Computed values

r2SCAN predicts that the (100) surface of MnP-type FeP in Pnma (7.6 Å film) (remark: not the ground state) has an average DOS within approximately ±0.2 eV of the Fermi level of 0.711 states/eV per atom, a spin polarization near the Fermi level of -38.92 % and a highest spin moment of any atom of 1.798 Bohr magnetons.
WC gives a HoBi(001) slab in Fm3̄m (6.3 Å slab) an average DOS within approximately ±0.2 eV of the Fermi level of 8.977 states/eV per atom, a spin polarization near the Fermi level of -95.82 % and a highest spin moment of any atom of 3.608 Bohr magnetons.
PBE gives a Cu(110) slab in Fm3̄m (5.0 Å slab) (remark: doubtful) an average DOS within approximately ±0.2 eV of the Fermi level of 0.347 states/eV per atom.
PBEsol gives a MnCoPdNi(110) slab in Pmm2 (4.2 Å slab) (remark: doubtful) an average DOS within approximately ±0.2 eV of the Fermi level of 1.114 states/eV per atom.
r2SCAN predicts that a film, in (101̄0) orientation, of PdAuSn₂ (film thickness ~15 Å) has an average DOS within approximately ±0.2 eV of the Fermi level of 0.422 states/eV per atom.
PBEsol predicts that the (010) surface of HfTiGe2 in Amm2 (7.6 Å film) has an average DOS within approximately ±0.2 eV of the Fermi level of 0.767 states/eV per atom.
PBEsol gives the (11-20) surface of delta-WN in P-6m2 (4.3 Å film) an average DOS within approximately ±0.2 eV of the Fermi level of 0.647 states/eV per atom.
rVV10 predicts that a film, in (111) orientation, of Cr (roughly 11 Å in thickness, outermost Cr sites occupied by Fe) (remark: doubtful) has an average DOS within approximately ±0.2 eV of the Fermi level of 0.983 states/eV per atom, a spin polarization near the Fermi level of -8.10 % and a highest spin moment of any atom of 2.051 Bohr magnetons.
LDA gives a two-dimensional structure of TaAsBr in R3m (2 layers thick) an average DOS within approximately ±0.2 eV of the Fermi level of 0.998 states/eV per atom.
LDA predicts that a MnNiZn₂(110) slab in P4/mmm (7.4 Å slab) has an average DOS within approximately ±0.2 eV of the Fermi level of 0.727 states/eV per atom, a spin polarization near the Fermi level of -32.87 % and a highest spin moment of any atom of 2.905 Bohr magnetons.
PBEsol gives a L10 NiFe(110) slab in P4/mmm (7.0 Å slab) an average DOS within approximately ±0.2 eV of the Fermi level of 1.082 states/eV per atom, a spin polarization near the Fermi level of -65.93 % and a highest spin moment of any atom of 2.919 Bohr magnetons.
r2SCAN+rVV10 gives WMoSi2 in P-3m1 an average DOS within approximately ±0.2 eV of the Fermi level of 0.444 states/eV per atom and an average Fermi velocity of 3.410 10⁵ m/s.
PBEsol predicts that a film, in (110) orientation, of Sn (roughly 10 Å in thickness, outermost Sn sites occupied by In) has an average DOS within approximately ±0.2 eV of the Fermi level of 0.544 states/eV per atom.
PBEsol gives the (100) surface of costibite CoSbS in Pmn21 (9.0 Å film) an average DOS within approximately ±0.2 eV of the Fermi level of 0.690 states/eV per atom.
LDA predicts that a (010) film of TiRe (about 9 Å thick ({110} on the underlying cubic axes), with Nb for the outermost Ti) has an average DOS within approximately ±0.2 eV of the Fermi level of 0.807 states/eV per atom.
PBE+D3(BJ) predicts that a two-dimensional structure of TiSSe in P3m1 (3 layers thick) has an average DOS within approximately ±0.2 eV of the Fermi level of 0.237 states/eV per atom.
LDA (VWN) gives an Au₃In(100) slab in Pmmn (4.7 Å slab) an average DOS within approximately ±0.2 eV of the Fermi level of 0.379 states/eV per atom.
r2SCAN predicts that a (001) film of CaAg (about 14 Å thick, with Au for the outermost Ag) has an average DOS within approximately ±0.2 eV of the Fermi level of 0.576 states/eV per atom.
LDA predicts that the (11-20) surface of Ti2NCl in P-6m2 (9.0 Å film) has an average DOS within approximately ±0.2 eV of the Fermi level of 0.729 states/eV per atom.
PBE gives a rock-salt TiN(110) slab in Fm3̄m (5.9 Å slab) an average DOS within approximately ±0.2 eV of the Fermi level of 0.518 states/eV per atom.
LDA gives an YTaC₂(112̄0) slab in R3̄m (4.9 Å slab) an average DOS within approximately ±0.2 eV of the Fermi level of 0.502 states/eV per atom.
PBE predicts that a rock-salt InP(110) slab (7.8 Å slab) has an average DOS within approximately ±0.2 eV of the Fermi level of 0.352 states/eV per atom.
PBEsol predicts that an ordered Zr₀.₅Ti₀.₅Ge(010) slab in Amm2 (3.9 Å slab) has an average DOS within approximately ±0.2 eV of the Fermi level of 1.228 states/eV per atom.
RPBE+D3 gives a NaAlSi(100) slab in P4/nmm (6.1 Å slab) an average DOS within approximately ±0.2 eV of the Fermi level of 0.285 states/eV per atom.
PBE gives a TiNiGe₂(010) slab in Pmn2₁ (11.5 Å slab) an average DOS within approximately ±0.2 eV of the Fermi level of 0.533 states/eV per atom.
PBEsol gives a Co₂NiSi₆(100) slab in Immm (7.5 Å slab) an average DOS within approximately ±0.2 eV of the Fermi level of 0.519 states/eV per atom.
PBE gives the (100) surface of LaNiSi in I41md (4.2 Å film) an average DOS within approximately ±0.2 eV of the Fermi level of 0.936 states/eV per atom.
AM05 gives a TaN(101̄0) slab in P6₃/mmc (7.7 Å slab) an average DOS within approximately ±0.2 eV of the Fermi level of 0.394 states/eV per atom.
PBE predicts that a tetragonal Pt₂Si(100) slab (7.9 Å slab) (remark: doubtful) has an average DOS within approximately ±0.2 eV of the Fermi level of 0.549 states/eV per atom.
revPBE gives the (001) facet of VO₂(B) in C2/m (6.2 Å slab) an average DOS within approximately ±0.2 eV of the Fermi level of 0.332 states/eV per atom, a spin polarization near the Fermi level of 98.66 % and a highest spin moment of any atom of 1.067 Bohr magnetons.
PBE gives a two-dimensional structure of PbGeCTe in P3m1 (2 layers thick) an average DOS within approximately ±0.2 eV of the Fermi level of 0.246 states/eV per atom.
r2SCAN predicts that a Ni₂Au₃Al₃(110) slab in P4mm (11.5 Å slab) has an average DOS within approximately ±0.2 eV of the Fermi level of 0.410 states/eV per atom.